Simulation summary

Na₂CuBe₃P₃ (sodium copper beryllium phosphide) in Cm, no. 8 was studied in r2SCAN+rVV10, where its shear modulus μ equals 42 GPa and its E equals 103 GPa.

Zr₂TiB₆ (zirconium titanium boride) in P6/mmm, no. 191 was studied in r2SCAN, where its shear modulus μ equals 240.6 GPa and its E equals 544 GPa.

Within r2SCAN+rVV10, cubic CaAuBi is found to have a shear modulus μ of 29 GPa and an E of 75 GPa.

LuAgSb₂ (lutetium silver antimonide) in P4/nmm, no. 129 was studied in r2SCAN, where its shear modulus μ equals 30 GPa and its E equals 78 GPa.

BaTa₂Se₄ (barium tantalum selenide) in P6̄m2, no. 187 was studied in r2SCAN+rVV10, where its shear modulus μ equals 36.2 GPa and its E equals 93 GPa.

Within PBE, IrSiO₄ in P4̄2₁m, no. 113 is found to have a shear modulus μ of 145 GPa and an E of 367 GPa.

Within r2SCAN, intermetallic V₄Al in I4/mmm, no. 139 (ISPIN = 1) is found to have a shear modulus μ of 46 GPa and an E of 127 GPa.

CuTcF6 in P-1 was studied in r2SCAN, where its shear modulus μ equals 23 GPa and its E equals 57 GPa.

Within r2SCAN, intermetallic KPdPtZn₃ in P6̄m2, no. 187 is found to have a shear modulus μ of 33 GPa and an E of 86 GPa.

marcasite-type OsP2 in Pnnm was studied in PBE, where its shear modulus μ equals 156.2 GPa and its E equals 375 GPa.

Within r2SCAN, Ni3BeGa2 in P4/mmm is found to have a shear modulus μ of 52 GPa and an E of 142 GPa.

Ti(PO₄)Cl in P4/nmm, no. 129 was studied in r2SCAN+rVV10, where its shear modulus μ equals 31 GPa and its E equals 76 GPa.

Within r2SCAN, intermetallic IrPb in P6/mmm, no. 191 is found to have a shear modulus μ of 57 GPa and an E of 151 GPa.

CdI2-type PdTe₂ was studied in r2SCAN, where its shear modulus μ equals 22 GPa and its E equals 58 GPa.

Experiment gives V (A2, Im-3m) a shear modulus of 46.7 GPa and a Young's modulus of 127.6 GPa. bcc V (ISPIN = 1) was studied in r2SCAN, where its shear modulus μ equals 29 GPa and its E equals 84 GPa.

Within r2SCAN, NdAu₄Sb₁₂ (neodymium gold antimonide) in Im3̄, no. 204 is found to have a shear modulus μ of 9 GPa and an E of 25 GPa.

Ti2VAl in Fm-3m was studied in r2SCAN, where its shear modulus μ equals 62 GPa and its E equals 159 GPa.

intermetallic TiNbRu₂ in R3̄m, no. 166 was studied in PBE, where its shear modulus μ equals 52 GPa and its E equals 146 GPa.

Al₅CrO₈(OH)₂ in P1, no. 1 was studied in r2SCAN+U, where its shear modulus μ equals 154 GPa and its E equals 377 GPa.

Within r2SCAN+U, NiCoPt₂O₆ (nickel cobalt platinum oxide) in Cmmm, no. 65 is found to have a shear modulus μ of 84 GPa and an E of 225 GPa.

intermetallic Ti₃Mn₂ in I4/mmm, no. 139 was studied in r2SCAN, where its shear modulus μ equals 38 GPa and its E equals 102 GPa.

Within r2SCAN, LiHfIr2H6 in Fm-3m is found to have a shear modulus μ of 31 GPa and an E of 87 GPa.

Cu₃Ru₄O₁₂ (copper ruthenium oxide) in P1̄, no. 2 was studied in r2SCAN, where its shear modulus μ equals 49 GPa and its E equals 130 GPa.

GdOs₂B₂ (gadolinium osmium boride) in Fddd, no. 70 was studied in PBE, where its shear modulus μ equals 59.2 GPa and its E equals 161 GPa.

Within r2SCAN, YCu₂C₂ (yttrium copper carbide) in I4/mmm, no. 139 is found to have a shear modulus μ of 21.4 GPa and an E of 60 GPa.

PdGeSe in F4̄3m, no. 216 was studied in r2SCAN+rVV10, where its shear modulus μ equals 18 GPa and its E equals 51 GPa.

Within r2SCAN+rVV10, MoO₃ (molybdenum oxide) in P6₃/m, no. 176 is found to have a shear modulus μ of 30 GPa and an E of 73 GPa.

YNi₂Si₂ (yttrium nickel silicide) in I4/mmm, no. 139 was studied in r2SCAN, where its shear modulus μ equals 78.4 GPa and its E equals 199 GPa.

SrCuScS3 in Cmcm was studied in r2SCAN+rVV10, where its shear modulus μ equals 38 GPa and its E equals 97 GPa.

CsSrBi in P4/nmm was studied in r2SCAN+rVV10, where its shear modulus μ equals 6.8 GPa and its E equals 17.9 GPa.

Within r2SCAN, RbNb(BO₃)₂ in R3̄m, no. 166 is found to have a shear modulus μ of 41 GPa and an E of 102 GPa.

Lu₃MgN (lutetium magnesium nitride) in Pm3̄m, no. 221 was studied in r2SCAN, where its shear modulus μ equals 57 GPa and its E equals 141 GPa.